Within RPBE on rescaled rev-vdW-DF2 geometries, a single hydrogen atom substituted into the iridium lattice 4.4 Å beneath the (111) face (H sits at the side of the vacancy, whose formation is included) (remark: the same calculation in rev-vdW-DF2 missed its lab check on pure metals) is found to have a substitution energy (H taken from gaseous ½ H2, Ir returned to solid Ir) of 2.02 eV.
Aluminum-site copper in α-Al<sub>2</sub>O<sub>3</sub> (charge -2, atom: O with 3 Al at 1.78 to 1.87 Å and 1 Cu at 1.93 Å, 1.9 Å from the defect) was studied in PBEsol ΔSCF on r2SCAN geometries (remark: such values missed their lab check), where its core-level O 1s binding-energy shift (relative to the perfect crystal) equals -1.31 eV.
Within r²SCAN, oxygen-site carbon complexed with silicon-site carbon in alpha-quartz O<sub>2</sub>Si in No. 154 (C1-symmetric defect with net charge 0) is found to have a bond length C-C (at the defect) of 1.361 Å, a mean distance from C to 2 O neighbours (for the defect's C nearest to O) of 1.333 Å and a net spin moment of 0 μB.
Ag-doped Σ7 (21-30)[0001] symmetric tilt grain boundary of hcp Ru (area per solute atom of 0.61 nm²) was studied in PBEsol (remark: only its sign in r2SCAN was checked against measurements; the host has moments that may be an artifact), where its Rice-Wang change in the work of separation per solute atom (negative if embrittling) (solute at its most stable site on either fracture surface) equals -1.09 eV.
An O atom (bonded to 1 Ga and 2 Zn; 3.04 Å from the defect) at interstitial H (charge -1; as H on metal; nearest metals Zn at 1.6 Å, Zn at 1.7 Å, Ga at 3.0 Å, In at 3.1 Å and Zn at 3.1 Å) in a-InGaZnO<sub>4</sub> at a low density of 5.24 g/cm³ was studied in r²SCAN (remark: not checked against measurements; a learned potential made the glass; usually not the lowest form at this charge; includes a lasting rearrangement of the glass; without the cell's charged background, about 0.2 eV higher per unit of positive charge; with the core hole its sign may differ), where its initial-state O 1s binding-energy shift (relative to its element's mean in the defect-free film) equals -0.40 eV and its initial-state O 1s binding-energy shift (relative to the same atom without the defect) equals -0.04 eV.
the elementary step CH<sub>3</sub>CH<sub>2</sub>CH<sub>2</sub>CH* → CH<sub>3</sub>CH<sub>2</sub>CH<sub>2</sub>C* + H* at the Al/Ir-terminated (110) surface of IrAl was studied in rev-vdW-DF2 (remark: this method missed its lab check), where its activation barrier from the adsorbed reactant equals 0.59 eV.
the reaction Rh(acac)(cod)* → Rh(CH3C(O)CHC(CH2)O)(cod)* + H* on Rh(211) (acac: acetylacetonate, cod: 1,5-cyclooctadiene) was studied in optB88-vdW//rev-vdW-DF2 (remark: this method puts whole depositions too far uphill), where its reaction energy (each species adsorbed separately) equals -0.90 eV.
Within PBEsol (partly with r2SCAN force constants) + T-matrix, oxygen in an interstitial position in GaP (electrically neutral) (remark: not checked against measurements; rough, as an atom is too loosely held to be harmonic) is found to have a resonant phonon-scattering frequency of 0.63 THz.
gaseous RuO3F2 (name: difluorotrioxoruthenium) was studied in ωB97X-D3(BJ), where its shortest Ru-O distance (center to ligand) equals 1.631 Å, its longest Ru-O distance (center to ligand) equals 1.685 Å, its Ru-F distance (center to ligand) equals 1.887 Å, its F-Ru-F angle equals 171 degrees, its smallest F-Ru-O angle equals 88 degrees and its largest F-Ru-O angle equals 94 degrees.
Within RPBE//rev-vdW-DF2, CC(O)O adsorbed on Mo(110) (remark: the same calculation in rev-vdW-DF2 missed its lab check) is found to have a formation energy (against CH4(g), H2O(g) and H2(g)) of 3.13 eV.
Al at the Cu/rock-salt TaN coincidence interface (Cu(111) ∥ TaN(111), Ta-terminated) (on the highest-compression Cu site, 1 solute per 0.72 nm², 13:9 surface-cell ratio, 13.9° in-plane rotation, TaN under -2.3% and -2.3% strain) was studied in r²SCAN (remark: not checked against measurements; an idealized interface, with no sites tried inside the TaN; the partner has distorted), where its segregation energy from a substitutional site in bulk Cu (negative if bound) equals 0.17 eV.
Within r²SCAN, wurtzite AlN with Ga on 12.5% of the cation sites and Y on 12.5% of the cation sites (stress-free, one quasi-random Al36Ga6Y6N48 cell) is found to have a static permittivity perpendicular to c (at fixed strain) of 9.11 and a static permittivity along c (at fixed strain) of 10.90.
Within ωB97M-V//ωB97X-D3(BJ), gaseous RuF (name: ruthenium monofluoride) is found to have a Ru 5s share of the extra electron's orbital in the relaxed anion of 70 %, a Ru 4d share of the extra electron's orbital in the relaxed anion of 7 %, a F 2p share of the extra electron's orbital in the relaxed anion of 5 %, a share of the extra electron's orbital in the relaxed anion that lies outside the free atoms' occupied shells of 16 % and a root-mean-square radius of the extra electron's orbital in the relaxed anion of 2.1 Å.
Within optB88-vdW//rev-vdW-DF2, SiH<sub>3</sub>SiH<sub>2</sub>(ads) → SiH<sub>3</sub>(ads) + SiH<sub>2</sub>(ads) on TaSi<sub>2</sub>(10-12) with Si termination (remark: not checked against measurements) is found to have a reaction energy (each species adsorbed separately) of -0.48 eV.
a pair of neutral Be and Tc atoms in vacuum (lowest state found, E(AB) − E(A) − E(B)) was studied in scalar-relativistic ωB97M-V (remark: not checked against measurements), where its interaction energy (0.35 Å apart) equals 1028.5 eV, its interaction energy (0.4 Å apart) equals 723.5 eV, its interaction energy (0.45 Å apart) equals 521.0 eV, its interaction energy (0.5 Å apart) equals 384.1 eV, its interaction energy (0.6 Å apart) equals 221.4 eV and its interaction energy (0.7 Å apart) equals 133.3 eV.
Within scalar-relativistic PBE0, a pair of neutral O and Se atoms in vacuum (lowest electronic state found, head-on collision, vs. center-of-mass energy) (remark: not checked against measurements) is found to have a distance of closest approach (at 1000 eV) of 0.4091 Å and a distance of closest approach (at 3000 eV) of 0.2636 Å.
SiF<sub>4</sub> on fluorinated wurtzite ZnO(10-10) with 11.9 F/nm² (0.75 intact molecules per nm²) was studied in ωB97M-V//r2SCAN+rVV10 (remark: not checked against measurements; distant slab atoms move, so it may depend on the cell's size; the surface is metastable, as it has a lower form; a bond of the surface opens), where its adsorption energy (negative if bound) equals -0.70 eV.
Within HSE06 on r2SCAN geometries, an In atom (bonded to 5 O; 3.82 Å from the defect) at an O vacancy holding one H (charge -1; as H on metal; the missing O was bonded to 2 In and 2 Zn; nearest metals In at 1.6 Å, In at 1.9 Å, In at 2.5 Å, Zn at 2.5 Å and Zn at 2.8 Å) in amorphous phase of In-Ga-Zn-O with 5:1:6 cation stoichiometry (remark: such values missed their lab check, which had only other elements; a learned potential made the glass; it may ionize in a larger cell; metals trap two of the electrons, and in HSE06 such forms are almost never as stable as charge +1; includes a lasting rearrangement of the glass) is found to have a quadrupole coupling C_Q of ¹¹⁵In of 246 MHz.
Bis(2,4-dimethylpentadienyl)ruthenium adsorbed on a-Ta<sub>2</sub>O<sub>5</sub> with an OH site density of 4.7 sites/nm² (cell footprint 1.27 nm²) was studied in ωB97M-V//r2SCAN+rVV10 (remark: not checked against measurements; one patch of a glass that a learned potential made; the slab has a lower form), where its molecular adsorption energy (negative if bound) equals -1.49 eV.
A surface Hf atom (bonded to 7 O; 2.6 Å below the adsorbate-free surface's top heavy atom) beside intact adsorbed Hf(NMe2)4 on HfO<sub>2</sub> (amorphous, 6.7 surface OH per nm²) (surface concentration Γ = 0.84 nm⁻²) was studied in PBEsol ΔSCF on r2SCAN+rVV10 geometries (remark: its lab check passed, but had no case like this; one small patch, and a learned potential made the glass; at best metastable, as a reacted form is lower; a bond of the surface opens; less sure for a transition metal in a compound), where its core-level Hf 4f7/2 binding-energy shift (relative to the substrate's own line) equals 0.50 eV.
Within r2SCAN+rVV10, SOCl<sub>2</sub> on Si<sub>0.5</sub>Ge<sub>0.5</sub>(100)-(2×1):H, one H on every dimer atom (coverage 0.82 per nm², reacted: split into SOCl (on Si) and Cl (on Ge), 1 S-Cl bond opened) (remark: not checked against measurements; one random arrangement of the alloy; other products may be lower) is found to have a reactive adsorption energy from the gas (negative if exothermic) of -1.64 eV.
The reaction EtOH → C2H5O* + H* (by C-H scission, with the H going to the surface's N; EtOH = ethanol) on clean (100) surface of TiN (cell footprint 1.16 nm²) was studied in r2SCAN+rVV10, where its H-N distance at the transition state (a bond that the reaction forms) equals 1.22 Å, its C-H distance at the transition state (a bond that the reaction breaks) equals 1.55 Å and its lower bound on the transition state's imaginary frequency equals 1048 cm-1.
Within HSE06, nitrogen on a lattice site in Ge (spin-polarized, total moment 0 μB at charge state +1 and 1 μB at charge state 0) (remark: such values missed their lab check) is found to have a relaxation energy (charge +1, from the geometry of charge 0) of 0.03 eV, a Huang Rhys factor (charge +1, from the geometry of charge 0) of 1.7, an effective phonon energy (charge +1, along the +1/0 configuration coordinate) of 19 meV, a relaxation energy (charge 0, from the geometry of charge +1) of 0.03 eV, a Huang Rhys factor (charge 0, from the geometry of charge +1) of 1.6 and an effective phonon energy (charge 0, along the +1/0 configuration coordinate) of 19 meV.
Within r²SCAN, glide on (111) with slip vector 1/2[1-10] in CdSe in No. 216 (slip between the closely spaced atomic planes (glide set)) (remark: not checked against measurements) is found to have a unstable stacking fault energy (also relaxed sideways) of 575 mJ/m² and a fraction of the slip at the energy's maximum (also relaxed sideways) of 0.25.